formula; symmetry; system; method; remark; result
a-InGaZnO4 obtained at a quenching rate of 270 K ps⁻¹; -; O atom (neighbours Ga at 1.84 Å (which has 4 O), Zn at 1.94 Å (4 O), Zn at 1.97 Å (4 O), In at 2.52 Å (6 O)), defect-free, quenched sample 5; r2SCAN ΔSCF; "not checked against measurements; a learned potential made the glass"; O 1s binding energy relative to the average for oxygen in the defect-free film 0.48 eV
aluminium nitride; -; Mg at the Al position next to O at the N position, charge 0, atom: O with 3 Al at 1.89 to 1.91 Å and 1 Mg at 2.08 Å, part of the defect; HSE06 ΔSCF on r2SCAN geometries; such values missed their lab check; O 1s core-level binding energy shift relative to substitutional O on the N site in charge state +1 -0.85 eV
amorphous Al2O3 on an amorphous InGaZn4O7 substrate; -; "O atom (bonded to 2 Al at 1.79 to 1.83 Å and 1 Zn at 2.11 Å; 4.1 Å from the defect's centre; 0.6 Å into the amorphous Al2O3 from the interface) at an O vacancy with 2 N in place of 2 O beside it (charge +2; 1.2 Å into the amorphous Al2O3 from the interface) in a stack"; r2SCAN ΔSCF on HSE06 geometries; "atoms' shifts narrowly missed their lab check; one small model of the interface; includes a wider rearrangement of the stack; includes this model's interface dipole"; O 1s core-level shift with respect to the mean binding energy in the interior of a-InGaZn4O7 without the defect 1.09 eV
amorphous HfO2 on an amorphous InGaZn4O7 substrate; -; "O atom (bonded to 3 Zn at 1.96 to 2.17 Å and 1 In at 2.13 Å; 2.8 Å into the amorphous InGaZn4O7 from the interface) in a stack"; PBEsol ΔSCF on HSE06 geometries; "atoms' shifts narrowly missed their lab check; one small model of the interface"; "O 1s binding energy shift relative to the average inside the amorphous InGaZn4O7 -0.49 eV; initial-state component of the oxygen 1s chemical shift from the mean peak position inside the amorphous InGaZn4O7 -0.49 eV; electronic relaxation contribution to the O 1s BE shift from the average over interior oxygen atoms of the amorphous InGaZn4O7 0.00 eV"
amorphous indium gallium zinc oxide with an atomic ratio of In:Ga:Zn = 3:1:1; -; hydroxyl's O at an O vacancy holding two H (charge +2); LAK ΔSCF on r2SCAN geometries; "a learned potential made the glass; without the cell's charged background, about 0.2 eV higher per unit of positive charge"; "average O 1s chemical shift from the mean oxygen binding energy in the defect-free film (4 sites) 1.58 eV; O 1s core-level binding energy shift relative to the O average in the defect-free film (minimum over 4 sites) 0.67 eV; maximum ΔEB(O 1s) over 4 sites, referenced to the mean for O in the defect-free film 2.15 eV"
HfSiO4 on (001) silicon; -; "O atom (bonded to 2 Si at 1.64 Å with an angle of 142°; 4.1 Å from the defect's centre; 0.1 Å into the Si from the interface) at a Si dangling bond (backed by three Si) (charge +1; 1.0 Å into the Si from the interface) in a stack"; HSE06 ΔSCF; "atoms' shifts narrowly missed their lab check; one small model of the interface; includes this model's interface dipole"; O 1s core-level shift with respect to the mean binding energy in the interior of a-HfSiO4 without the defect -0.10 eV
O-covered Mo(110) (0.50 ML, threefold sites, 2×1); -; O atom (bonded to C, and to Mo of the surface) of intact adsorbed RuCpEt(CO)2, coverage 0.89 per nm²; RPBE ΔSCF on r2SCAN+rVV10 geometries; not checked against measurements; core-level O 1s binding-energy shift (relative to O bonded to C in gaseous RuCpEt(CO)2, after adding the adsorbate-free surface's work function) -2.28 eV
amorphous HfO2 on amorphous InGa3Zn2O8; -; "O atom (bonded to 1 Ga at 1.90 Å and 2 Hf at 2.01 to 2.05 Å; 0.7 Å into the amorphous HfO2 from the interface) in a stack"; r2SCAN ΔSCF on HSE06 geometries; "atoms' shifts narrowly missed their lab check; one small model of the interface; includes this model's interface dipole"; O 1s binding energy shift relative to the average inside the amorphous InGa3Zn2O8 0.10 eV
alpha-aluminum(III) oxide; R-3c; Y at the Al position, charge 0, atom: O with 3 Al at 1.81 to 1.95 Å and 1 Y at 2.06 Å, 2.1 Å from the defect; PBEsol ΔSCF on r2SCAN geometries; such values missed their lab check; O 1s binding energy shift with respect to the pristine bulk -0.28 eV
low quartz (silicon(IV) oxide); -; Au at the Si position, charge -1, atom: O with 1 Si at 1.60 Å and 1 Au at 1.95 Å, 1.9 Å from the defect; PBEsol ΔSCF on r2SCAN geometries; such values missed their lab check; O 1s binding energy shift with respect to the pristine bulk -2.34 eV
wurtzite ZnO; P63mc; S on O's site, charge 0, atom: O with 4 Zn at 1.98 Å, 5.2 Å from the defect; HSE06 ΔSCF on r2SCAN geometries; such values missed their lab check; O 1s binding energy shift with respect to the pristine bulk 0.02 eV
β-gallium sesquioxide; -; As at the Ga position, charge +2, on the Ga site with 4 O at 1.84 to 1.87 Å, atom: O with 1 As at 1.71 Å and 2 Ga at 1.93 to 2.13 Å, 1.7 Å from the defect; PBEsol ΔSCF on r2SCAN geometries; such values missed their lab check; "O 1s core-level shift relative to the same site in the perfect crystal 2.01 eV; O 1s BE shift referenced to the mean over O sites in the pristine host 2.12 eV"
tetragonal rutile tin(IV) oxide; -; N at the O position next to an O vacancy defect, charge +1, atom: O with 3 Sn at 2.04 to 2.10 Å, 2.8 Å from the defect; r2SCAN ΔSCF; such values missed their lab check; "O 1s binding energy shift with respect to the pristine bulk 0.60 eV; initial-state O 1s binding-energy shift with respect to the pristine crystal 0.73 eV; final-state term of the O 1s CLS (referenced to the defect-free bulk) -0.13 eV"
amorphous In-Ga-Zn oxide (In:Ga:Zn = 1:1:4); -; "O atom (of a hydroxyl; neighbours Zn at 1.98 Å (which has 5 O), Zn at 1.99 Å (4 O); H at 0.973 Å; 0.97 Å from the defect) at interstitial H (charge -1; as a hydroxyl; nearest metals Zn at 2.2 Å, Zn at 2.4 Å, Zn at 2.4 Å, Ga at 2.6 Å and In at 2.9 Å)"; HSE06 ΔSCF on r2SCAN geometries; "a learned potential made the glass; it may ionize in a larger cell; metals trap two of the electrons, and in HSE06 such forms are almost never as stable as charge +1; without the cell's charged background, about 0.2 eV higher per unit of positive charge"; O 1s binding energy relative to the average for oxygen in the defect-free film 0.91 eV
SiO2 on Si0.75Ge0.25(001) strained to Si; -; "O atom (bonded to 2 Si at 1.61 Å with an angle of 158°; 3.4 Å from the defect's centre; 2.2 Å into the amorphous SiO2 from the interface) at interstitial H (charge +1; 4.5 Å into the amorphous SiO2 from the interface) in a stack"; r2SCAN ΔSCF on HSE06 geometries; "atoms' shifts narrowly missed their lab check; one small model of the interface; the alloy is an ordered stand-in"; O 1s core-level shift with respect to the mean binding energy in the interior of a-SiO2 without the defect 0.50 eV
orthorhombic disilicon dinitride oxide; Cmc2_1; N vacancy defect next to H in an interstitial position, charge -2, atom: O with 2 Si at 1.59 to 1.78 Å, 2.4 Å from the defect; r2SCAN ΔSCF; such values missed their lab check; "O 1s binding energy shift with respect to the pristine bulk -2.79 eV; initial-state O 1s binding-energy shift with respect to the pristine crystal -2.35 eV; final-state term of the O 1s CLS (referenced to the defect-free bulk) -0.44 eV"